First-principles data

formula & symmetry & theory & net magnetization [μB/atom] \\
\hline
Ta9B8 & I-4m2 & DFT (r2SCAN) & 0.00 \\
Co$_3$P & Cmcm & DFT (r2SCAN) & 0.70 \\